Calculated properties

| Formula | Symmetry | System | Method | Germanium Bader net charge in the minimum-energy state [e] | μ(Ge) in the lowest-energy state [Bohr magnetons] | Relaxation volume Ω_rel of the lowest-energy state [Å3] | d_min(Ge-Ru) in the lowest-energy configuration [Å] | d_min(Ge-Al) in the lowest-energy configuration [Å] |
|---|---|---|---|---|---|---|---|---|
| Ru2Al3 | I4/mmm | Ge migration by the vacancy mechanism, on Al's site, paired with a vacancy of Al | r²SCAN | 0.11 | 0 | -6.5 | 2.56 | 2.87 |